When trigonal BaSi2 [P-3m1] (-0.75% biaxial strain in the (11-20) plane) is calculated with LDA, the DOS within ~0.2 eV of EF is 0.336 states/eV per atom, the average vF is 5.744 10⁵ m/s and the direction-averaged ωp is 3.810 eV.
When CuZn2 [P4/nmm, #129] (keeping the Ag2Cu lattice) is calculated with PBEsol, the DOS within ~0.2 eV of EF is 0.306 states/eV per atom.
We ran PBEsol on CsP4RbV2 [F-43m, #216] and found that its DOS within ~0.2 eV of EF is 0.492 states/eV per atom.
We ran HSE03 on IrRu7 [Fm-3m, #225] and found that its DOS within ~0.2 eV of EF is 0.835 states/eV per atom.
We ran optB88-vdW on AsNb4P3 [C2, #5] ((001)-plane biaxial strain: -1.5%) and found that its DOS within ~0.2 eV of EF is 0.119 states/eV per atom.
We ran GAM on In2LaNi4Y [P-6m2, #187] and found that its DOS within ~0.2 eV of EF is 0.774 states/eV per atom.
When Au7Zn [Fm-3m, #225] is calculated with MS0, the DOS within ~0.2 eV of EF is 0.313 states/eV per atom.
When MgPdRhY [F-43m, #216] (keeping the MgYPdAg lattice) is calculated with LDA+SOC, the DOS within ~0.2 eV of EF is 0.498 states/eV per atom and the average vF is 4.608 10⁵ m/s.
We ran mBEEF on BiLu2O2PPd2 [P4mm, #99] and found that its DOS within ~0.2 eV of EF is 0.588 states/eV per atom.
When CaPr2S3 [P-3m1] is calculated with PBEsol+SOC, the DOS within ~0.2 eV of EF is 2.068 states/eV per atom, the largest single-site spin moment (m_max) is 2.027 Bohr magnetons and the largest magnitude of the atomic orbital moment μL is 1.700 Bohr magnetons.
We ran r2SCAN on Hf2RuNi [P4/mmm] and found that its DOS within ~0.2 eV of EF is 0.665 states/eV per atom, its average vF is 4.257 10⁵ m/s, its direction-averaged ωp is 5.037 eV, its unscreened plasma energy in the basal plane is 4.621 eV, its ωp ∥ c is 5.779 eV and its mean ρ0 × λ over crystal directions is 10.03 10⁻¹⁶ Ω m².
When AgAlZr2 [P4/mmm, #123] (uniaxial strain ε = +1% along [110]) is calculated with MS-B86bl (remark: doubtful: the average over energy may be far from the value at the Fermi level itself, and can even change the other way), the DOS within ~0.2 eV of EF is 0.802 states/eV per atom.